Computed values

- Hf5Te4 (I4/m): r²SCAN density of states within about 0.4 eV of the Fermi energy 0.546 states/eV per atom